Within DFT (r2SCAN), CuHfNi4 [No. 216] is found to have an imaginary part of the interband dielectric function at 0.5 eV of 54, an imaginary part of the interband dielectric function at 0.75 eV of 90, an imaginary part of the interband dielectric function at 1 eV of 50, an imaginary part of the interband dielectric function at 1.25 eV of 44, an imaginary part of the interband dielectric function at 1.5 eV of 40 and an imaginary part of the interband dielectric function at 2 eV of 23.

Within DFT (r2SCAN), Er2Mo3Si4 [No. 14] is found to have an imaginary part of the interband dielectric function at 0.5 eV of 69, an imaginary part of the interband dielectric function at 0.75 eV of 36, an imaginary part of the interband dielectric function at 1 eV of 31, an imaginary part of the interband dielectric function at 1.25 eV of 28, an imaginary part of the interband dielectric function at 1.5 eV of 22 and an imaginary part of the interband dielectric function at 2 eV of 19.

C15 Zn2Zr was studied in DFT (r2SCAN), where its imaginary part of the interband dielectric function at 3 eV equals 12 and its imaginary part of the interband dielectric function at 5 eV equals 9.3.

Within DFT (r2SCAN), La2Ni3InSi4 [P-4m2] is found to have an imaginary part of the interband dielectric function at 0.5 eV of 39, an imaginary part of the interband dielectric function at 0.75 eV of 24, an imaginary part of the interband dielectric function at 1 eV of 22, an imaginary part of the interband dielectric function at 1.25 eV of 20, an imaginary part of the interband dielectric function at 1.5 eV of 19 and an imaginary part of the interband dielectric function at 2 eV of 17.

In3MgSc2 [No. 65] was studied in DFT (r2SCAN), where its imaginary part of the interband dielectric function at 3 eV equals 14 and its imaginary part of the interband dielectric function at 5 eV equals 8.8.

AsCuGeZr [No. 129] was studied in DFT (r2SCAN), where its imaginary part of the interband dielectric function at 0.5 eV equals 46, its imaginary part of the interband dielectric function at 0.75 eV equals 38, its imaginary part of the interband dielectric function at 1 eV equals 27, its imaginary part of the interband dielectric function at 1.25 eV equals 22, its imaginary part of the interband dielectric function at 1.5 eV equals 22 and its imaginary part of the interband dielectric function at 2 eV equals 19.

BCo3YZn [No. 191] was studied in DFT (r2SCAN), where its imaginary part of the interband dielectric function at 0.5 eV equals 41, its imaginary part of the interband dielectric function at 0.75 eV equals 46, its imaginary part of the interband dielectric function at 1 eV equals 47, its imaginary part of the interband dielectric function at 1.25 eV equals 32, its imaginary part of the interband dielectric function at 1.5 eV equals 25 and its imaginary part of the interband dielectric function at 2 eV equals 17.

Ga6Ge2Pd [No. 189] was studied in DFT (r2SCAN), where its imaginary part of the interband dielectric function at 3 eV equals 14 and its imaginary part of the interband dielectric function at 5 eV equals 4.6.

Within DFT (r2SCAN), MgZr2Al [P4/mmm] is found to have an imaginary part of the interband dielectric function at 3 eV of 13 and an imaginary part of the interband dielectric function at 5 eV of 6.0.

MoTa4W [No. 123] was studied in DFT (r2SCAN), where its imaginary part of the interband dielectric function at 3 eV equals 20 and its imaginary part of the interband dielectric function at 5 eV equals 17.

Ag2InTm [No. 225] was studied in DFT (r2SCAN), where its imaginary part of the interband dielectric function at 3 eV equals 11 and its imaginary part of the interband dielectric function at 5 eV equals 6.9.

YbCmO4 [No. 166] was studied in DFT (r2SCAN), where its imaginary part of the interband dielectric function at 0.5 eV equals 30, its imaginary part of the interband dielectric function at 0.75 eV equals 14, its imaginary part of the interband dielectric function at 1 eV equals 6.2, its imaginary part of the interband dielectric function at 1.25 eV equals 4.1, its imaginary part of the interband dielectric function at 1.5 eV equals 4.1 and its imaginary part of the interband dielectric function at 2 eV equals 4.4.

Ag2Cl9PdRb3 [No. 164] was studied in r2SCAN+rVV10, where its imaginary part of the interband dielectric function at 0.5 eV equals 20, its imaginary part of the interband dielectric function at 0.75 eV equals 25, its imaginary part of the interband dielectric function at 1 eV equals 18, its imaginary part of the interband dielectric function at 1.25 eV equals 7.3, its imaginary part of the interband dielectric function at 1.5 eV equals 5.6 and its imaginary part of the interband dielectric function at 2 eV equals 3.0.

Within DFT (r2SCAN), Au2BiCa8 [No. 12] is found to have an imaginary part of the interband dielectric function at 3 eV of 5.8 and an imaginary part of the interband dielectric function at 5 eV of 3.5.

Within DFT (r2SCAN), Ge3Ta3Ti2 [No. 193] is found to have an imaginary part of the interband dielectric function at 0.5 eV of 60, an imaginary part of the interband dielectric function at 0.75 eV of 38, an imaginary part of the interband dielectric function at 1 eV of 27, an imaginary part of the interband dielectric function at 1.25 eV of 21, an imaginary part of the interband dielectric function at 1.5 eV of 18 and an imaginary part of the interband dielectric function at 2 eV of 22.

Ni2Sc2Ti [No. 127] was studied in DFT (r2SCAN), where its imaginary part of the interband dielectric function at 3 eV equals 15 and its imaginary part of the interband dielectric function at 5 eV equals 6.1.

Within DFT (r2SCAN), Ag2Sr3Zn2 [No. 12] is found to have an imaginary part of the interband dielectric function at 3 eV of 4.0 and an imaginary part of the interband dielectric function at 5 eV of 2.6.

HgPbYb [No. 194] was studied in DFT (r2SCAN), where its imaginary part of the interband dielectric function at 3 eV equals 13 and its imaginary part of the interband dielectric function at 5 eV equals 4.5.

Rh2Y2Zn [No. 71] was studied in DFT (r2SCAN), where its imaginary part of the interband dielectric function at 0.5 eV equals 33, its imaginary part of the interband dielectric function at 0.75 eV equals 39, its imaginary part of the interband dielectric function at 1 eV equals 38, its imaginary part of the interband dielectric function at 1.25 eV equals 19, its imaginary part of the interband dielectric function at 1.5 eV equals 15 and its imaginary part of the interband dielectric function at 2 eV equals 14.

Ag2Br7Fr3 [No. 139] was studied in r2SCAN+rVV10, where its imaginary part of the interband dielectric function at 3 eV equals 0.02 and its imaginary part of the interband dielectric function at 5 eV equals 0.91.

Within DFT (r2SCAN), RhSiTi [No. 189] is found to have an imaginary part of the interband dielectric function at 3 eV of 21 and an imaginary part of the interband dielectric function at 5 eV of 8.7.

PtRuTi2 [No. 123] was studied in DFT (r2SCAN), where its imaginary part of the interband dielectric function at 3 eV equals 24 and its imaginary part of the interband dielectric function at 5 eV equals 14.

La2Pt3ZnGa4 [P-4m2] was studied in DFT (r2SCAN), where its imaginary part of the interband dielectric function at 0.5 eV equals 71, its imaginary part of the interband dielectric function at 0.75 eV equals 44, its imaginary part of the interband dielectric function at 1 eV equals 27, its imaginary part of the interband dielectric function at 1.25 eV equals 27, its imaginary part of the interband dielectric function at 1.5 eV equals 24 and its imaginary part of the interband dielectric function at 2 eV equals 14.

Within DFT (r2SCAN), CInTi2Zr [No. 123] is found to have an imaginary part of the interband dielectric function at 0.5 eV of 28, an imaginary part of the interband dielectric function at 0.75 eV of 22, an imaginary part of the interband dielectric function at 1 eV of 19, an imaginary part of the interband dielectric function at 1.25 eV of 16, an imaginary part of the interband dielectric function at 1.5 eV of 13 and an imaginary part of the interband dielectric function at 2 eV of 19.